First-principles data

## TiPtCuIn [No. 216]
PET-OMat-S (machine-learned potential) results
bulk elastic modulus: 143 GPa

## NaLi$_{2}$Sb [No. 160]
MACE-MPA-0 (machine-learned potential) results
lowest Γ-point phonon frequency excluding acoustic modes (imaginary reported as negative): 94.92 cm-1

## KCoO2 [P4/nmm]
DFT-HSE06 results
remark: not the ground state
ΔE$_{f}$: -1.46 eV per atom

## LaSc$_{2}$Al$_{3}$N$_{6}$ [No. 156]
DFT-r2SCAN results
calculated E$_{g}$: 0.00 eV

## La$_{2}$FeZnO$_{6}$ [No. 148], under an applied pressure of 10 GPa
DFT-PBEsol results
remark: without LO-TO splitting
highest-frequency Γ mode without LO–TO splitting: 742 cm-1

## Pt2Ni2CuRu3 [Fmmm], +1% biaxial strain in the (001) plane
PET-MAD-S 1.6 (machine-learned potential) results
energy relative to the unstrained structure: 2.451 meV atom⁻¹
average in-plane normal stress (+ tensile, − compressive): 2.961 GPa

## Mg$_{6}$ZnO$_{7}$ [No. 71]
PET-OMAD-S (machine-learned potential) results
remark: without LO-TO splitting
highest-frequency Γ mode without LO–TO splitting: 637 cm-1

## MgTiRhIn [No. 216], fixed MgTiRhAl cell
GW (G0W0@r2SCAN) results
calculated E$_{g}$: 1.07 eV

## FeRu$_{2}$In [No. 166]
DFT (LDA) results
density of states within about 0.4 eV of the Fermi energy: 1.053 states/eV per atom
largest local spin magnetic moment μ$_{spin}$: 2.781 Bohr magnetons

## Cu$_{2}$HgO$_{4}$ [No. 141]
DFT-PBEsol results
ΔE$_{f}$: -0.43 eV per atom

## CaSc$_{3}$ [No. 187]
DFT-PBEsol results
elastic-constant Debye temperature T$_{D}$: 306.0 K

## Ca$_{2}$SrTi$_{2}$O$_{7}$ [No. 139], fixed Ca$_{2}$SrHf$_{2}$O$_{7}$ cell
DFT-PBEsol results
lowest Γ-point phonon frequency excluding acoustic modes (imaginary reported as negative): -230.5 cm-1
mean clamped-ion dielectric constant: 5.479
long-wavelength index of refraction (isotropic average): 2.341
optical anisotropy Δn (n$_{e}$ − n$_{o}$): -0.026